First-principles data

When SrPdH₃ (Pm3̄m, no. 221) is calculated with r2SCAN, the highest Γ-point phonon frequency without LO–TO splitting is 1032 cm^-1, the min. optical phonon freq. is 130 cm^-1 and the frequency ω for in-phase motion of hydrogen and its periodic copies is 892 cm^-1.
When Li₆SrIr (R3̄m, no. 166) is calculated with r2SCAN, the highest Γ-point phonon frequency without LO–TO splitting is 441 cm^-1, the min. optical phonon freq. is 46 cm^-1 and the frequency ω for in-phase motion of strontium and its periodic copies is 55 cm^-1.
We ran r2SCAN on rhombohedral YOCl and found that its highest Γ-point phonon frequency without LO–TO splitting is 515 cm^-1, its position of the strongest Raman peak between 120 and 400 cm⁻¹ is 164 cm^-1, its absolute Raman efficiency of the dominant line in the 120–400 cm⁻¹ window is 145.4 10⁻⁹ per cm and steradian, its total Raman scattering efficiency in the 120–400 cm⁻¹ range (excluding LO modes) is 193.5 10⁻⁹ per cm and steradian and its Raman area ratio A_peak/A_total (strongest peak within 120–400 cm⁻¹ over full spectrum) is 45 %.
We ran r2SCAN+rVV10 on K2PaNbO6 (Fm-3m) and found that its highest Γ-point phonon frequency without LO–TO splitting is 871 cm^-1, its position of the strongest Raman peak between 120 and 400 cm⁻¹ is 370 cm^-1, its absolute Raman efficiency of the dominant line in the 120–400 cm⁻¹ window is 18.6 10⁻⁹ per cm and steradian, its total Raman scattering efficiency in the 120–400 cm⁻¹ range (excluding LO modes) is 18.8 10⁻⁹ per cm and steradian and its Raman area ratio A_peak/A_total (strongest peak within 120–400 cm⁻¹ over full spectrum) is 17 %.